Computed values

Crystal & Space group & Case & Functional & Remark & Surface energy [J/m²] \\
\hline
NaPt$_8$ & P-3m1, trigonal & (0001) face & r2SCAN & - & 1.1 \\
Ir$_2$Si & Fm-3m, cubic & (3 1 1) face & r2SCAN & - & 2.4 \\
Pb$_2$As$_2$O$_7$ & C2/m, monoclinic & (0 2 1) face & r2SCAN & - & 0.4 \\
Ti$_3$O & Pmma, orthorhombic & (3 0 1) face & r2SCAN & - & 2.3 \\
Sn2SeS & R3m & (10-14) surface & r²SCAN+rVV10 & - & 0.3 \\
Zr$_3$Ru$_2$OsB$_3$ & Pmma, orthorhombic & (1 0 0) face & r2SCAN & - & 3.1 \\
HfB2O5 & P21/c & (011) surface & PBEsol & - & 1.1 \\
Hf$_3$Zn$_3$N & Fd-3m, cubic & (1 1 0) face & r2SCAN & - & 2.1 \\
InSiAsO$_6$ & P312, trigonal & (2-1-12) face & r2SCAN & - & 1.4 \\
Ti$_8$O$_{15}$ & P-1, triclinic & (0 1 0) face & r2SCAN & - & 1.2 \\
Pb2InTe2Br & Cmcm & (021) surface & r²SCAN+rVV10 & - & 0.3 \\
LaTi$_6$N$_9$ & P-31m, trigonal & (0001) face & r2SCAN & may be polar & 2.1 \\
Rh2ZnTe & I4/mmm & (101) surface & r2SCAN & - & 0.3 \\
ThAuIn & F-43m, cubic & (1 0 0) face & r2SCAN & - & 1.3 \\
MgZnAl$_2$O$_5$ & P3m1, trigonal & (01-12) face & r2SCAN & may be polar & 1.3 \\
RhNbO$_4$ & I4$_1$md, tetragonal & (1 0 0) face & r2SCAN & - & 1.1 \\
In$_2$Ru$_2$O$_7$ & Fd-3m, cubic & (2 1 1) face & r2SCAN & may be polar & 1.6 \\
K$_2$AlH$_5$ & P4/mmm, tetragonal & (1 0 1) face & r2SCAN & - & 0.3 \\
ThSiC$_2$ & I-42d, tetragonal & (3 1 0) face & r2SCAN & - & 1.4 \\
Hf4Pt2In5 & P2/m & (20-1) surface & r2SCAN & - & 1.3 \\
Ti4Co7Ge & P-3m1 & (10-11) surface & r2SCAN & - & 2.5 \\
Bi$_4$Mg$_3$Te$_9$ & C2/m, monoclinic & (2 0 -3) face & r²SCAN+rVV10 & - & 0.4 \\
Ba$_2$Al$_2$S$_5$ & C2/c, monoclinic & (1 1 0) face & r2SCAN & - & 0.5 \\
Sc$_6$Ti$_{20}$WC$_{26}$ & Imm2, orthorhombic & (1 0 0) face & r2SCAN & - & 1.6 \\